First-principles data

PBE run on PdNiSi2 (100) surface (space group Pmn21), film 10.2 angstroms in thickness (remark: doubtful: it includes the strain energy of another functional's geometry) finished: E_surf = 1.5 J/m²
SevenNet-0 (machine-learned potential) run on rutile vanadium dioxide (100) surface, film 9.2 angstroms in thickness finished: E_surf = 0.6 J/m²
r2SCAN run on LuInTa2O8 (space group P2) finished: Γ-point frequency of the computational cell's topmost phonon branch = 820.7 cm-1, mixing energy relative to InTaO4 and LuTaO4 in the P2/c structure = 7.562 meV/atom
PBE run on MgZn3O4 (space group Amm2), Fe substituting for Zn (site 2 of 2), 1 in 12 finished: cell length a = 3.299 Å, lattice constant b = 7.917 Å, cell length c = 7.916 Å, average nearest-neighbor distance at the 4-coordinate dopant site = 2.010 Å, change in cell volume per atom = 0.162 %
PBE+D3(BJ) run on Pt2Se3Te (space group P3m1), 2D sheet, thickness 1 layer (remark: doubtful) finished: E_vac − E_VBM = 4.6 eV
PBEsol run on Ba2ZrSnO6 (space group P4/mmm) finished: elastic modulus C44 = 89.08 GPa, isotropic Poisson ratio (VRH) = 0.248, polycrystalline longitudinal sound velocity = 6.529 km s⁻¹, transverse acoustic velocity v_T in polycrystalline form = 3.779 km s⁻¹, θ_D from elastic constants = 514.3 K
PBE run on nickel, substitutional Pd impurity, 1/27 substitution finished: cell length a = 3.538 Å, average nearest-neighbor distance at the 12-coordinate dopant site = 2.540 Å, change in cell volume per atom = 1.752 %
PBE run on CuPt-ordered InGaSb2 (space group R3m), (11-20) surface, 11.2 Å film finished: calculated band gap = 0.5 eV; vs observed: bulk Ga0.5In0.5Sb (alloy, F-43m): band gap = 0.43 eV
PBE+D3(BJ) run on Sn2PtS2Se4 (space group Cm), sheet, 1 layer finished: cleavage energy = 0.4 J/m²
HSE06@PBE run on θ-alumina (100) surface, film 17.0 angstroms in thickness finished: calculated E_g (direct) = 6.545 eV; vs observed: bulk Al2O3 (α, R-3c): band gap = 8.8 eV (direct)
LDA run on SnSi2CGe2 (space group Imm2), neutral Ge antisite on the Sn site, 30-atom supercell, referenced to the pure elements finished: formation energy = -0.2 eV
PBE+D3(BJ) run on In4Te2SeS (space group Pm), sheet, 2 layers finished: EA = 4.4 eV
PET-OMAD-S (machine-learned potential) run on Cd4TeSe2S (space group P-42m) finished: Hill-averaged shear modulus G_H = 14.81 GPa, polycrystalline Young's modulus (Hill) = 40.43 GPa, elastic modulus C11 = 61.75 GPa, elastic modulus C12 = 43.71 GPa, elastic modulus C13 = 44.38 GPa, elastic modulus C33 = 61.56 GPa
PBE+D3(BJ) run on MgZnSe2 (10-10) surface (space group P63mc), film 3.6 angstroms in thickness finished: EA = 3.3 eV
optB86b-vdW run on face-centered cubic ruthenium (110) surface, film 6.7 angstroms in thickness finished: vacuum work function = 4.6 eV; vs observed: Ru (hcp, P63/mmc): work function = 4.52 eV (photoelectric)
PBEsol run on TaW3Si8 (space group Cmmm), (010) surface, 11.8 Å film finished: avg. NN distance r_NN = 2.552 Å, film thickness (nucleus to nucleus) = 10.46 Å, shortest interatomic distance = 2.503 Å